Formula, Space group, Functional, Remark, Energy of mixing from HfSe2 and TiSe2 in the P21/c structure [meV/atom]
Hf₃TiSe₈, P1, SCAN, doubtful: it includes the strain energy of another functional's geometry, 7.470